DFT results

formula, space group, case, theory, result, experiment
KAg3Cl4, Pm-3m, -, DFT-PBEsol, theoretical density 4.734 g cm⁻³; average nearest-neighbour interatomic distance 2.807 Å; a-axis length 5.614 Å; mean nearest-neighbour (NN) distance of silver for a coordination number of 6 2.807 Å; mean nearest-neighbour (NN) distance of potassium for a coordination number of 6 2.807 Å, -
fluorite-type Ga2Au, -, +1.5% uniaxial strain along [001], DFT-PBEsol, theoretical density 9.890 g cm⁻³; average nearest-neighbour interatomic distance 2.638 Å; d_min(Ga–first shell) 2.638 Å; maximum distance from Ga to its first-shell neighbors 2.638 Å; average strain perpendicular to the loading direction -0.618 %, -
monoclinic NaLuS2 (sodium lutetium sulfide), C2/m, -, DFT-PBEsol, theoretical density 5.141 g cm⁻³; average nearest-neighbour interatomic distance 2.720 Å; mean nearest-neighbour (NN) distance of lutetium for a coordination number of 6 2.670 Å, -
scheelite-type CaMoO4, I41/a, -, DFT-PBEsol, theoretical density 4.329 g cm⁻³; average nearest-neighbour interatomic distance 1.887 Å; a-axis length 5.210 Å; length of lattice vector c 11.31 Å; average of the 8 shortest interatomic distances from the Ca site 2.439 Å, "density = 4.23 g/cm³ (powellite), a = 5.226, c = 11.43 Å (scheelite, 298 K, X-ray diffraction)"
rutile MgF2, P42/mnm, -, DFT-PBEsol, theoretical density 3.135 g cm⁻³; average nearest-neighbour interatomic distance 1.991 Å; a-axis length 4.641 Å; length of lattice vector c 3.064 Å; average of the 6 shortest interatomic distances from the Mg site 1.999 Å, "density = 3.148 g/cm³ (sellaite), a = 4.621 Å (tetragonal)"
cubic Ni2AgSi (nickel silver silicide), Fm-3m, -, DFT-PBEsol, theoretical density 8.650 g cm⁻³; average nearest-neighbour interatomic distance 2.509 Å; a-axis length 5.794 Å; average of the 8 shortest interatomic distances from the Si site 2.509 Å, -
tetragonal Zn2Li2PN, P-4m2, -, DFT-PBEsol, theoretical density 4.243 g cm⁻³; average nearest-neighbour interatomic distance 2.230 Å; mean nearest-neighbour (NN) distance of phosphorus for a coordination number of 8 2.381 Å; mean nearest-neighbour (NN) distance of nitrogen for a coordination number of 8 2.212 Å, -
cubic ordered CdTe0.25S0.75, P-43m, -, DFT-PBEsol, theoretical density 5.182 g cm⁻³; average nearest-neighbour interatomic distance 2.576 Å; a-axis length 5.998 Å; mean nearest-neighbour (NN) distance of tellurium for a coordination number of 4 2.746 Å; mean nearest-neighbour (NN) distance of sulfur for a coordination number of 4 2.551 Å, -
tetragonal WSiAs, P4/nmm, -, DFT-PBEsol, theoretical density 10.43 g cm⁻³; average nearest-neighbour interatomic distance 2.556 Å; a-axis length 3.455 Å; length of lattice vector c 7.650 Å; average of the 9 shortest interatomic distances from the W site 2.634 Å, -
diamond-cubic Ge, Fd-3m, -1.5% biaxial strain in the (001) plane, DFT-PBEsol, theoretical density 5.390 g cm⁻³; average nearest-neighbour interatomic distance 2.441 Å; d_min(Ge–first shell) 2.441 Å; maximum distance from Ge to its first-shell neighbors 2.441 Å; out-of-plane strain ε_⊥ for the (001) orientation 1.130 %, "unstrained Ge (α, Fd-3m): density = 5.32 g/cm³"
tetragonal ordered AlAs0.75Sb0.25, I-42m, -, DFT-PBEsol, theoretical density 3.865 g cm⁻³; average nearest-neighbour interatomic distance 2.487 Å; a-axis length 5.805 Å; length of lattice vector c 11.59 Å; average of the 4 shortest interatomic distances from the Al site 2.514 Å, -
tetragonal Co2ScSi2 (cobalt scandium silicide), I4/mmm, -, DFT-PBEsol, theoretical density 5.486 g cm⁻³; average nearest-neighbour interatomic distance 2.352 Å; a-axis length 3.730 Å; length of lattice vector c 9.528 Å; average of the 16 shortest interatomic distances from the Sc site 2.958 Å, -